{"compound": "MgIn4Se7", "space_group": "C2", "system": "(102) surface plane", "method": "r2SCAN meta-GGA", "surface energy [J/m²]": 0.5}